First-principles data

Compound; System; Functional; Remark; Relative energy E_rel (zero at the mean of the two neighboring charge states, positive for a never-stable form) [eV]
underdense amorphous InGaZnO4 of density 5.24 g/cm³; "O vacancy holding one H (charge 0; as H on metal; the missing O was bonded to 2 Ga and 1 Zn; nearest metals Ga at 1.8 Å, Ga at 2.0 Å, Zn at 2.3 Å, In at 3.4 Å and In at 3.9 Å)"; HSE06; "not checked against measurements; a learned potential made the glass; it may ionize in a larger cell"; 0.56